First-principles data

r²SCAN+rVV10 run on Na3AgU2Se6 in C2/m finished: Ag 4d contribution to N(EF) in states per eV per Ag atom = 0.005, U 6d contribution to N(EF) in states per eV per U atom = 0.061, U 5f contribution to N(EF) in states per eV per U atom = 0.81, Se 4p contribution to N(EF) in states per eV per Se atom = 0.041
DFT (r2SCAN) run on Ti₂NiPdCu₂Ga₂ in P-4m2, tetragonal finished: Ti 3d contribution to N(EF) in states per eV per Ti atom = 0.87, Ni 3d contribution to N(EF) in states per eV per Ni atom = 0.38, Pd 4d contribution to N(EF) in states per eV per Pd atom = 0.16, Cu 3d contribution to N(EF) in states per eV per Cu atom = 0.13, Ga 4s contribution to N(EF) in states per eV per Ga atom = 0.011, Ga 4p contribution to N(EF) in states per eV per Ga atom = 0.19
DFT (r2SCAN) run on Fe₂Pd₃Au₃ in Pmmm, orthorhombic finished: Fe 3d contribution to N(EF) in states per eV per Fe atom = 0.76, Pd 4d contribution to N(EF) in states per eV per Pd atom = 0.16, Au 5d contribution to N(EF) in states per eV per Au atom = 0.063
DFT (r2SCAN) run on Mg₇PtGe₂ in P3m1, trigonal finished: Pt 5d contribution to N(EF) in states per eV per Pt atom = 0.082, Ge 4s contribution to N(EF) in states per eV per Ge atom = 0.013, Ge 4p contribution to N(EF) in states per eV per Ge atom = 0.34
DFT (r2SCAN) run on Cs₄Au₃As in Pmm2, orthorhombic finished: Au 5d contribution to N(EF) in states per eV per Au atom = 0.032, As 4s contribution to N(EF) in states per eV per As atom = 0.00, As 4p contribution to N(EF) in states per eV per As atom = 0.61
DFT (r2SCAN) run on Co₅Ni₄Ir in P1, triclinic finished: Co 3d contribution to N(EF) in states per eV per Co atom = 0.70, Ni 3d contribution to N(EF) in states per eV per Ni atom = 0.65, Ir 5d contribution to N(EF) in states per eV per Ir atom = 0.52
DFT (r2SCAN) run on La₂Pt₃Si₅ in Ibam, orthorhombic finished: La 5d contribution to N(EF) in states per eV per La atom = 0.29, La 4f contribution to N(EF) in states per eV per La atom = 0.085, Pt 5d contribution to N(EF) in states per eV per Pt atom = 0.18, Si 3p contribution to N(EF) in states per eV per Si atom = 0.20
DFT (r2SCAN) run on Fe2RhSi in F-43m finished: Fe 3d contribution to N(EF) in states per eV per Fe atom = 0.35, Rh 4d contribution to N(EF) in states per eV per Rh atom = 0.40, Si 3p contribution to N(EF) in states per eV per Si atom = 0.21
DFT (r2SCAN) run on SrAuZn2Sn in I4mm finished: Sr 4d contribution to N(EF) in states per eV per Sr atom = 0.45, Au 5d contribution to N(EF) in states per eV per Au atom = 0.062, Zn 3d contribution to N(EF) in states per eV per Zn atom = 0.007, Sn 5s contribution to N(EF) in states per eV per Sn atom = 0.030, Sn 5p contribution to N(EF) in states per eV per Sn atom = 0.38
DFT (r2SCAN) run on YPd₃Ge₂ in P6₃/mmc, hexagonal finished: Y 4d contribution to N(EF) in states per eV per Y atom = 0.60, Pd 4d contribution to N(EF) in states per eV per Pd atom = 0.26, Ge 4s contribution to N(EF) in states per eV per Ge atom = 0.044, Ge 4p contribution to N(EF) in states per eV per Ge atom = 0.42
DFT (r2SCAN) run on Y₂PtSi in P2₁/m, monoclinic finished: Y 4d contribution to N(EF) in states per eV per Y atom = 0.28, Pt 5d contribution to N(EF) in states per eV per Pt atom = 0.080, Si 3p contribution to N(EF) in states per eV per Si atom = 0.24
DFT (r2SCAN) run on Zr₃Ni₆P₅ in Pmmn, orthorhombic finished: Zr 4d contribution to N(EF) in states per eV per Zr atom = 0.67, Ni 3d contribution to N(EF) in states per eV per Ni atom = 0.45, P 3p contribution to N(EF) in states per eV per P atom = 0.20
DFT (r2SCAN) run on Ti2WP2 in P4/mbm finished: Ti 3d contribution to N(EF) in states per eV per Ti atom = 0.74, W 5d contribution to N(EF) in states per eV per W atom = 0.59, P 3p contribution to N(EF) in states per eV per P atom = 0.096
DFT (r2SCAN) run on Er₂Ni₂Ga in Immm, orthorhombic finished: Er 5d contribution to N(EF) in states per eV per Er atom = 0.46, Ni 3d contribution to N(EF) in states per eV per Ni atom = 0.45, Ga 4s contribution to N(EF) in states per eV per Ga atom = 0.021, Ga 4p contribution to N(EF) in states per eV per Ga atom = 0.61
DFT (r2SCAN) run on AcNiGa₂ in Cmmm, orthorhombic finished: Ac 6d contribution to N(EF) in states per eV per Ac atom = 0.81, Ac 5f contribution to N(EF) in states per eV per Ac atom = 0.11, Ni 3d contribution to N(EF) in states per eV per Ni atom = 0.51, Ga 4s contribution to N(EF) in states per eV per Ga atom = 0.020, Ga 4p contribution to N(EF) in states per eV per Ga atom = 0.56
DFT (r2SCAN) run on Y2CoCdC in P4/mmm finished: Y 4d contribution to N(EF) in states per eV per Y atom = 0.59, Co 3d contribution to N(EF) in states per eV per Co atom = 0.49, Cd 4d contribution to N(EF) in states per eV per Cd atom = 0.013, C 2p contribution to N(EF) in states per eV per C atom = 0.17
DFT (r2SCAN) run on MgAuIn in P-62m, hexagonal finished: Au 5d contribution to N(EF) in states per eV per Au atom = 0.058, In 5s contribution to N(EF) in states per eV per In atom = 0.074, In 5p contribution to N(EF) in states per eV per In atom = 0.45
DFT (r2SCAN) run on La₂TaNbN₅ in Cmc2₁, orthorhombic finished: La 5d contribution to N(EF) in states per eV per La atom = 0.20, La 4f contribution to N(EF) in states per eV per La atom = 0.082, Ta 5d contribution to N(EF) in states per eV per Ta atom = 0.65, Nb 4d contribution to N(EF) in states per eV per Nb atom = 0.96, N 2p contribution to N(EF) in states per eV per N atom = 0.093
DFT (r2SCAN) run on Ca3Mg9Ag2 in Immm finished: Ca 3d contribution to N(EF) in states per eV per Ca atom = 0.77, Ag 4d contribution to N(EF) in states per eV per Ag atom = 0.027
DFT (r2SCAN) run on CaTi₂Rh₃ in P4/mmm, tetragonal finished: Ca 3d contribution to N(EF) in states per eV per Ca atom = 0.41, Ti 3d contribution to N(EF) in states per eV per Ti atom = 0.75, Rh 4d contribution to N(EF) in states per eV per Rh atom = 0.40
DFT (r2SCAN) run on CaAl in Pbcm, orthorhombic finished: Ca 3d contribution to N(EF) in states per eV per Ca atom = 0.56, Al 3p contribution to N(EF) in states per eV per Al atom = 0.71
DFT (r2SCAN) run on Ho₂Co₃Ga₉ in Cmcm, orthorhombic finished: Ho 5d contribution to N(EF) in states per eV per Ho atom = 0.46, Co 3d contribution to N(EF) in states per eV per Co atom = 0.73, Ga 4s contribution to N(EF) in states per eV per Ga atom = 0.022, Ga 4p contribution to N(EF) in states per eV per Ga atom = 0.16
DFT (r2SCAN) run on Sr₂CuAu₃Al₄ in P-4m2, tetragonal finished: Sr 4d contribution to N(EF) in states per eV per Sr atom = 0.60, Cu 3d contribution to N(EF) in states per eV per Cu atom = 0.11, Au 5d contribution to N(EF) in states per eV per Au atom = 0.094, Al 3p contribution to N(EF) in states per eV per Al atom = 0.58
DFT (r2SCAN) run on ScFeCo₂Sb₂ in Pmn2₁, orthorhombic finished: Sc 3d contribution to N(EF) in states per eV per Sc atom = 0.17, Fe 3d contribution to N(EF) in states per eV per Fe atom = 0.11, Co 3d contribution to N(EF) in states per eV per Co atom = 0.43, Sb 5s contribution to N(EF) in states per eV per Sb atom = 0.013, Sb 5p contribution to N(EF) in states per eV per Sb atom = 0.17
DFT (r2SCAN) run on ScAuGe in P-62m, hexagonal finished: Sc 3d contribution to N(EF) in states per eV per Sc atom = 0.36, Au 5d contribution to N(EF) in states per eV per Au atom = 0.026, Ge 4s contribution to N(EF) in states per eV per Ge atom = 0.002, Ge 4p contribution to N(EF) in states per eV per Ge atom = 0.074
DFT (r2SCAN) run on Pd₆GaBi in P4/mmm, tetragonal finished: Pd 4d contribution to N(EF) in states per eV per Pd atom = 0.30, Ga 4s contribution to N(EF) in states per eV per Ga atom = 0.087, Ga 4p contribution to N(EF) in states per eV per Ga atom = 0.039, Bi 6s contribution to N(EF) in states per eV per Bi atom = 0.004, Bi 6p contribution to N(EF) in states per eV per Bi atom = 0.10
DFT (r2SCAN) run on CrMnGaN in P-3m1, trigonal finished: Cr 3d contribution to N(EF) in states per eV per Cr atom = 1.00, Mn 3d contribution to N(EF) in states per eV per Mn atom = 0.44, Ga 4s contribution to N(EF) in states per eV per Ga atom = 0.041, Ga 4p contribution to N(EF) in states per eV per Ga atom = 0.16, N 2p contribution to N(EF) in states per eV per N atom = 0.13
DFT (r2SCAN) run on YCrOTe2 in C2/m finished: Y 4d contribution to N(EF) in states per eV per Y atom = 0.067, Cr 3d contribution to N(EF) in states per eV per Cr atom = 0.40, O 2p contribution to N(EF) in states per eV per O atom = 0.017, Te 5s contribution to N(EF) in states per eV per Te atom = 0.028, Te 5p contribution to N(EF) in states per eV per Te atom = 0.28
DFT (r2SCAN) run on NiCo₂Se₄ in Fd-3m, cubic finished: Ni 3d contribution to N(EF) in states per eV per Ni atom = 0.62, Co 3d contribution to N(EF) in states per eV per Co atom = 0.38, Se 4p contribution to N(EF) in states per eV per Se atom = 0.26
DFT (r2SCAN) run on Sc8C4O in R-3m finished: Sc 3d contribution to N(EF) in states per eV per Sc atom = 0.34, C 2p contribution to N(EF) in states per eV per C atom = 0.066, O 2p contribution to N(EF) in states per eV per O atom = 0.010
DFT (r2SCAN) run on BaMg₅ in P6/mmm, hexagonal finished: Ba 5d contribution to N(EF) in states per eV per Ba atom = 1.22
DFT (r2SCAN) run on FeCoAs₆ in C2/m, monoclinic finished: Fe 3d contribution to N(EF) in states per eV per Fe atom = 0.096, Co 3d contribution to N(EF) in states per eV per Co atom = 0.028, As 4s contribution to N(EF) in states per eV per As atom = 0.002, As 4p contribution to N(EF) in states per eV per As atom = 0.019